Calculated properties

Calculations on Nd-doped polar orthorhombic HfO2 (Pca2₁) with Nd on 6.25% of cation sites and charge-compensating vacancies on 1.56% of O sites ((001) film at -2% biaxial strain, one quasi-random Hf30Nd2O63 cell) with PBEsol (remark: not checked against measurements) yield a unit-cell edge length a of 5.149 Å, a lattice constant b of 4.940 Å and a cell parameter c of 5.151 Å.

Calculations on a Zn atom (neighbours O at 1.90, 2.00, 2.01, 2.10 and 2.49 Å; nearest metal Zn at 2.77 Å; 4.0 Å from the defect) at an O vacancy (charge +1; the missing O was bonded to 2 Ga and 1 Zn; nearest metals Ga at 1.6 Å, Zn at 1.8 Å, Ga at 2.0 Å, Ga at 3.3 Å and Ga at 3.4 Å) in amorphous In-Ga-Zn oxide (In:Ga:Zn = 1:1:4) with LAK on r²SCAN geometries (remark: a learned potential made the glass; it may ionize in a larger cell; this form is never the stable one in HSE06) yield a s-orbital spin population in the atom's PAW sphere of 0.005 electrons, a p-orbital spin population in the atom's PAW sphere of 0.003 electrons and a d-projected spin population within the atomic PAW sphere of 0.000 electrons.

Calculations on O-vacancy defect in an a-In-Ga-O film composition of In:Ga = 1:2 (atomic) (180-atom sample no. 7) with HISS (remark: a learned potential made the glass; not checked against measurements) yield a long-range diffusion barrier relative to the most stable site, q = +2 of 2.54 eV.

Calculations on H2PO4⁻ attack on a Si(OH)2F-OSiH3 cluster representing SiO2 with Si–O bond rupture in aqueous medium (3 further explicit waters, etchant at 1 mol/L, associative path) with PBE0-D3(BJ)/SMD//B3LYP-D4 (remark: this method missed its lab check; in ωB97M-V/SMD it lies below a neighboring minimum, so is no barrier from that side) yield a relative free energy of the second transition structure (H transfer) at 25 °C, with the sum of the isolated reactants set to zero of 35.7 kJ mol⁻¹.

Calculations on Mo4F20 in the solid state (molecular crystal, space group C2/m, 1 formula unit per primitive cell) with rev-vdW-DF2 yield a mean Mo–F bond distance of 1.917 Å, a closest intermolecular F···F contact of 2.68 Å and a closest approach of molybdenum and fluorine atoms in different molecules of 3.55 Å.

With harmonic transition-state theory on RPBE//rev-vdW-DF2, we obtain for SiH2F2_ad → SiHF2_ad + H_ad on TiSi2(021) (C49 phase, Si termination, axes b > c > a) a log10 of the reverse reaction rate per site in s⁻¹ at unit coverages and 300 °C of 5.1 and a log10 of the reactive sticking probability at 300 °C of -7.7.

With LAK + Landauer transport, we obtain for the Σ43 (335)[1-10] symmetric tilt grain boundary in rock-salt TiN (remark: the same calculation in r2SCAN missed its lab check on pure metals' clean boundaries) an ASR (area-specific resistance) of 1.23 fΩ m², a mean probability of electron backscattering at the interface of 61.6 % and a Landauer conductance per unit cross-sectional area of 0.5007 ×10¹⁵ S/m².

With RPBE//rev-vdW-DF2, we obtain for the reaction Mo((CH3)3CN)2Cl2* → Mo((CH3)3CN)Cl2* + (CH3)3CN* on Mo(110) (remark: the barrier may be far too high, as the path may not begin at the reactant's lowest pose; it probably has a faster way to split; further bonds break past the saddle) a forward barrier Ea,fwd, referenced to the adsorbed reactant of 0.76 eV and an ETS − E(gas-phase reactant) of -1.57 eV.

With scalar-relativistic ωB97M-V, we obtain for an isolated pair of neutral C and Ni atoms (lowest electronic state found, relative to the separate atoms) (remark: not checked against measurements) an energy relative to the separated atoms at R = 0.1 Å of 11828.6 eV, an energy relative to the separated atoms at R = 0.125 Å of 8222.5 eV, an energy relative to the separated atoms at R = 0.15 Å of 5966.5 eV, an energy relative to the separated atoms at R = 0.2 Å of 3390.8 eV, an energy relative to the separated atoms at R = 0.25 Å of 2082.2 eV and an energy relative to the separated atoms at R = 0.3 Å of 1366.4 eV.

Calculations on the reaction HCl* → Cl* + H* on Sc/Si-terminated ScSi(010) (axes c < a < b) with harmonic transition-state theory on rev-vdW-DF2 (remark: this method missed its lab check on barriers; the program warned about an electronic state; probably too high; no saddle, as the path falls straight to the products; a reactant or product has no intact minimum) yield a log10 of the reverse reaction rate per site in s⁻¹ at unit coverages and 300 °C of -6.8.

With harmonic transition-state theory on RPBE//rev-vdW-DF2, we obtain for the fragmentation of adsorbed NH2 into adsorbed NH and one hydrogen adatom on the Si-terminated (112) face of tetragonal MoSi2 with silicon predeposited at an areal density of 16.9 atoms/nm² (1.24 nm² cell) (remark: the surface itself rearranges; the layer rearranges into a lower form than its reference; the layer has a lower arrangement that the search missed; may be too fast, as any rise to the separated fragments isn't counted) a log10 of the reverse reaction rate per site in s⁻¹ at unit coverages and 300 °C of -4.5.

Calculations on gaseous SiF2(OH)2 (name: difluorodihydroxysilane) with ωB97X-D3(BJ) yield a ZPVE of 0.952 eV, a lowest harmonic frequency of 144 cm-1 and a highest harmonic vibrational frequency of 3941 cm-1.

Calculations on an adatom of Bi on free-standing monolayer 1T-PtSe2 with HSE06 (remark: such sites, shapes and spins missed their lab check) yield a total magnetic moment (spin only) in charge state +1 of 0.0 μ_B, a Bi–Pt bond length to the nearest neighbor (q = +1) of 2.66 Å, a h_Bi above the outer atomic plane (q = +1) of 1.28 Å, a Bader charge on Bi (q = +1) of 0.96 e, a total magnetic moment (spin only) in charge state 0 of 1 μ_B and a Bi–Se bond length to the nearest neighbor (q = 0) of 2.63 Å.

Calculations on gaseous AlCl2(OSiH3)⁺ (doublet, cation of: dichloro(siloxo)aluminium) with ωB97X-D3(BJ) yield a ZPVE of 0.794 eV, a lowest harmonic frequency of 48 cm-1 and a highest harmonic vibrational frequency of 2346 cm-1.

Calculations on La-doped polar orthorhombic Hf0.5Zr0.5O2 (Pca2₁) with La on 12.5% of cation sites and charge-compensating vacancies on 3.12% of O sites ((111) film at 0% biaxial strain, one quasi-random Hf14Zr14La4O62 cell, single domain, axis 1 the long one and 3 along the polarization as counted from fluorite) with r²SCAN+rVV10 (remark: not checked against measurements; functionals disagree widely) yield a piezoelectric modulus e33 of 0.18 C/m2.

Calculations on the gas-phase dissociative electron attachment e⁻ + IrF2Cl → IrFCl⁻ + F with PBE0-D3(BJ)//ωB97X-D3(BJ) (remark: not checked against measurements) yield a reaction threshold energy from thermochemistry at 0 K of 0.60 eV.

Calculations on a surface Al atom (bonded to 4 O, and to N of the adsorbate; 1.5 Å below the adsorbate-free surface's top heavy atom) beside intact adsorbed NH on Al2O3 (amorphous, 7.2 surface OH per nm²) (coverage 0.90 per nm²) with HSE06 ΔSCF on r²SCAN+rVV10 geometries (remark: one small patch, and a learned potential made the glass; the surface is metastable, as it has a lower form; at best metastable, as a reacted form is lower; a bond of the surface opens) yield a ΔEB(Al 2p3/2) relative to the substrate line of 0.77 eV.

Calculations on InP (space group F-43m) doped with Cd to 1.2×10²¹ cm⁻³ (6.25% substitution of In) (periodic array of neutral dopants, at the undoped r2SCAN+rVV10 lattice, no spin-orbit coupling) with r2SCAN (remark: the same calculation in HSE06 missed its lab check) yield a shift of the absorption edge to higher energy of 0.484 eV, an optical m* for p-type carriers of 0.547 m0 and an unscreened plasma frequency of 1.76 eV.

Calculations on a substitutional Hf impurity in diamond cubic Si (neutral, Hf relaxed off the site, 1e20 defects/cm³) with r²SCAN + T-matrix and Boltzmann transport (remark: this method missed its lab check) yield a phonon thermal conductivity kph at 300 K for a Casimir length of 20 nm of 11.5 W/m·K, a phonon thermal conductivity kph at 300 K for a Casimir length of 100 nm of 19.2 W/m·K and a phonon thermal conductivity kph at 300 K for a Casimir length of 1000 nm of 25.1 W/m·K.

With r²SCAN+rVV10, we obtain for a rutile TiO2/HfO2 (001) superlattice (3 and 1 cation planes in turn, stress-free, space group Imma, the ideal rutile cell's axes a ≤ b) (remark: this method missed its lab check; undoped rutile TiO2 comes out much too soft) a soft phonon frequency for polarization along a of 173 cm-1, a soft-mode frequency (E ∥ b) of 173 cm-1, a soft-mode frequency ωs in the c direction of 59 cm-1, a relative contribution of the soft mode to the lattice dielectric constant along a of 0.69, a relative contribution of the soft mode to the lattice dielectric constant along b of 0.69 and a soft-mode fraction of the ionic dielectric tensor component ε_ion,cc of 0.68.

Calculations on 3-hexyne adsorbed on α-cristobalite SiO2(101) with 2.4 OSiMe3 and 2.4 OH per nm² (coverage 0.61 per nm², reacted: C7H13 (with CH3 from the surface, on Si)) with HSE06-D3//r²SCAN+rVV10 (remark: not checked against measurements; one of several forms of this termination; other products may be lower) yield a reaction energy for chemisorption from the gas, with reaction at the surface (negative = exothermic) of -1.64 eV.

With harmonic transition-state theory on RPBE//rev-vdW-DF2, we obtain for the reaction CHCHCHC(C)C* → CHCHCH* + CCC* on Ni/Si-terminated NiSi(111) a log10 k_fwd (s⁻¹) at 200 °C of 3.8, a log10 k_fwd (s⁻¹) at 300 °C of 5.4, a log10 k_fwd (s⁻¹) at 400 °C of 6.6 and a log10 of the reverse reaction rate per site in s⁻¹ at unit coverages and 300 °C of -0.2.

Calculations on the reaction Zr(OCH3)2* + CH3OH(g) → Zr(OCH3)3* + H* (on O) at a top Zr atom (originally bonded to 6 O) on pristine monoclinic ZrO2(-111) (1.33 nm² cell) with ωB97M-V//r²SCAN+rVV10 (remark: not checked against measurements; a state may be metastable) yield a reaction energy of the ligand uptake step of -1.08 eV.

Calculations on the reaction Ru(cyclo[CH2CHCHCHCHCH])(PhEt)* → Ru(PhEt)* + cyclo[CH2CHCHCHCHCH]* on Ru(0001) (PhEt: ethylbenzene) with harmonic transition-state theory on RPBE//rev-vdW-DF2 (remark: the saddle has no imaginary mode on a rigid slab; the barrier may be far too high, as the path may not begin at the reactant's lowest pose; DFT didn't follow the whole path) yield a log10 k_fwd (s⁻¹) at 200 °C of 3.5, a log10 k_fwd (s⁻¹) at 300 °C of 5.1, a log10 k_fwd (s⁻¹) at 400 °C of 6.3 and a log10 of the reverse reaction rate per site in s⁻¹ at unit coverages and 300 °C of -9.2.